DFT results

Within GGA-PBEsol, ZnBiO2I [I4mm] is found to have a lowest optical phonon at the zone centre (negative if imaginary) of 48.77 cm⁻¹, a mean electronic relative permittivity of 6.893, a long-wavelength refractive index (mean over directions) of 2.625 and a birefringence (extraordinary less ordinary index) of -0.344.